Simulation summary

Calculations on Sr- and Ta-codoped o-HfO2 (Pca2₁), Sr at 6.25% and Ta at 12.5% of the cation sublattice (unstressed, disorder represented by a single Hf26Ta4Sr2O64 quasirandom cell) with PBEsol (remark: not checked against measurements) yield a cell parameter a of 5.243 Å, a b-axis lattice constant of 5.032 Å and a c-axis lattice parameter of 5.086 Å.
With LDA, we obtain for perovskite (SrHfO3)_8 containing 1 substitutional Zn at Sr positions (stress-relaxed, space-group Pm, pseudocubic cell edges a ≤ b ≤ c) (remark: not checked against measurements) a lattice parameter along the a axis of 4.017 Å, a b-axis length of 4.024 Å, a c-axis lattice constant of 4.026 Å, a volume per f.u. of 65.07 Å^3, a mean octahedron–anion–octahedron bond angle of 153.1 degrees and a maximum deviation of the cell angles from 90° of 1.0 degrees.
With r2SCAN, we obtain for layered hexagonal AlN co-doped with 16.7 cat% Ca and 16.7 cat% Zr, held flat (in-plane cell vectors of the wurtzite phase's (0001) plane scaled by -2% biaxial strain, one special quasi-random Al32Ca8Zr8N48 cell) (remark: not checked against measurements) a cell parameter a of 3.244 Å and a c-axis lattice parameter of 4.928 Å.
Calculations on ZnS, layered hexagonal, buckling suppressed by constraint, Ca dopant on 16.7% of cation sites (unstressed, disorder represented by a single Zn40Ca8S48 quasirandom cell) with PBEsol (remark: not checked against measurements) yield a cell parameter a of 4.073 Å and a c-axis lattice parameter of 5.632 Å.
Calculations on zinc blende ZnO co-doped with 25% Li and 25% Ga on the cation sites (unstressed, disorder represented by a single Zn24Li12Ga12O48 quasirandom cell) with LDA (remark: not checked against measurements) yield a cell parameter a of 4.432 Å.
With PBEsol, we obtain for layered hexagonal GaN co-doped with 8.33 cat% Zn and 8.33 cat% Ti, held flat (in-plane cell vectors of the wurtzite phase's (0001) plane scaled by +2% biaxial strain, one special quasi-random Ga40Zn4Ti4N48 cell) (remark: not checked against measurements) a cell parameter a of 3.263 Å and a c-axis lattice parameter of 4.813 Å.
With HSE06, we obtain for Mn-doped wurtzite ZnO with Mn on 25% of cation sites (unstressed, disorder represented by a single Zn36Mn12O48 quasirandom cell) (remark: not checked against measurements; an electronic state is unsure) a cell parameter a of 3.287 Å and a c-axis lattice parameter of 5.262 Å.
With LDA, we obtain for (Ga, Gd)-codoped AlN in the rocksalt structure (4.17% and 4.17% of cation sites, respectively) (unstressed, disorder represented by a single Al44Ga2Gd2N48 quasirandom cell) (remark: not checked against measurements) a cell parameter a of 4.075 Å.
Calculations on layered hexagonal AlN co-doped with 16.7 cat% Ca and 16.7 cat% Ti, held flat (in-plane cell vectors of the wurtzite phase's (0001) plane scaled by -1% biaxial strain, one special quasi-random Al32Ca8Ti8N48 cell) with r2SCAN+rVV10 (remark: not checked against measurements) yield a cell parameter a of 3.217 Å and a c-axis lattice parameter of 4.592 Å.
Calculations on B3-type ZnS with Ca at 8.33% cation-site occupancy (unstressed, disorder represented by a single Zn44Ca4S48 quasirandom cell) with PBEsol (remark: not checked against measurements) yield a cell parameter a of 5.423 Å.
With r2SCAN+rVV10, we obtain for the perovskite phase of KNbO3 ((111)-oriented film under -2% biaxial strain, space group R3m, pseudocubic setting with a ≤ b ≤ c) (remark: not checked against measurements) a lattice parameter along the a axis of 3.974 Å, a b-axis length of 3.974 Å, a c-axis lattice constant of 3.974 Å, a volume per f.u. of 62.69 Å^3, a mean octahedron–anion–octahedron bond angle of 172.1 degrees and a maximum deviation of the cell angles from 90° of 1.3 degrees.
Calculations on rs-ZnO with 2.08% Ge and 2.08% charge-compensating vacancies on the cation sites (unstressed, disorder represented by a single Zn46GeO48 quasirandom cell) with r2SCAN+rVV10 (remark: not checked against measurements) yield a cell parameter a of 4.251 Å.
With r2SCAN+rVV10, we obtain for Fe-doped wurtzite GaN with Fe on 4.17% of cation sites (unstressed, disorder represented by a single Ga46Fe2N48 quasirandom cell) (remark: not checked against measurements) a cell parameter a of 3.179 Å and a c-axis lattice parameter of 5.176 Å.
Calculations on layered hexagonal (held flat) AlN with Mg on 12.5% of the cation sites and Zr on 12.5% of the cation sites, with the dopants filling whole columns along c (supercell of Al36Mg6Zr6N48, σij = 0 for all components) with r2SCAN+rVV10 (remark: not checked against measurements) yield a cell parameter a of 3.368 Å and a c-axis lattice parameter of 4.315 Å.
With LDA, we obtain for the layered hexagonal polymorph of AlN (kept unbuckled) with yttrium on 25% of all metal sites (those of one basal plane filled before the adjacent plane is started) (supercell of Al36Y12N48, σij = 0 for all components) (remark: not checked against measurements) a cell parameter a of 3.564 Å and a c-axis lattice parameter of 4.219 Å.
With LDA, we obtain for the Ruddlesden-Popper phase Sr5Ti4O13 with 1 La-for-Sr and 1 Na-for-Sr substitutions per 2 formula units (lowest-energy configuration located, stress-free cell, space-group symmetry C2, ideal RP axes chosen with a ≤ b) (remark: not checked against measurements; its symmetry isn't settled) a lattice parameter along the a axis of 3.831 Å, a b-axis length of 3.831 Å, a c-axis lattice constant of 35.684 Å, a volume per f.u. of 261.81 Å^3 and a mean octahedron–anion–octahedron bond angle of 170.1 degrees.
With PBEsol, we obtain for layered hexagonal AlN co-doped with 8.33 cat% Be and 8.33 cat% Zr, held flat (unstressed, disorder represented by a single Al40Be4Zr4N48 quasirandom cell) (remark: not checked against measurements) a cell parameter a of 3.312 Å and a c-axis lattice parameter of 4.238 Å.
With LDA, we obtain for layered hexagonal (held flat) GaN with Sr on 4.17% of the cation sites and Sn on 4.17% of the cation sites (stress-free, one quasi-random Ga44Sr2Sn2N48 cell) (remark: not checked against measurements) a cell parameter a of 3.333 Å and a c-axis lattice parameter of 4.694 Å.
Calculations on Cd-doped wurtzite ZnO with Cd on 25% of cation sites ((0001) film, biaxial strain ε = -3%, one quasi-random cation arrangement in a Zn36Cd12O48 cell) with r2SCAN+rVV10 (remark: not checked against measurements) yield a cell parameter a of 3.220 Å and a c-axis lattice parameter of 5.486 Å.
With r2SCAN+rVV10, we obtain for (Mg, V)-codoped AlN in the rocksalt structure (8.33% and 4.17% of cation sites, respectively) (unstressed, disorder represented by a single Al42Mg4V2N48 quasirandom cell) (remark: not checked against measurements) a cell parameter a of 4.063 Å.
Calculations on layered hexagonal (held flat) AlN with Zn on 8.33% of the cation sites and Ti on 8.33% of the cation sites (clamped to the wurtzite phase's (0001) plane at +1% biaxial strain, one quasi-random Al40Zn4Ti4N48 cell) with PBEsol (remark: not checked against measurements) yield a cell parameter a of 3.176 Å and a c-axis lattice parameter of 4.409 Å.
When Al3Sc (L12, Pm-3m) at ambient pressure is measured, a = 4.106 Å. With RPBE, we obtain for Al3Sc (Pm-3m) (L12 structure, under a constant hydrostatic pressure of 4 GPa) a unit-cell edge length a of 4.075 Å.
Calculations on Zn-substituted rutile TiO2 with interstitial hydrogen (16-f.u. supercell, 1 Zn_Ti, 2 H_i) (lowest-energy configuration found, zero stress, space group P-1, axes of the ideal rutile cell with a ≤ b) with r2SCAN+rVV10 (remark: not checked against measurements; the rutile cell can't hold a distortion that may lower it) yield a lattice parameter along the a axis of 4.549 Å, a b-axis length of 4.675 Å, a c-axis lattice constant of 2.957 Å, a volume per f.u. of 31.43 Å^3 and a maximum deviation of the cell angles from 90° of 0.6 degrees.
Calculations on (Li, Sc)-codoped ZnO in the rocksalt structure (8.33% and 8.33% of cation sites, respectively) (unstressed, disorder represented by a single Zn40Li4Sc4O48 quasirandom cell) with r2SCAN (remark: not checked against measurements) yield a cell parameter a of 4.274 Å.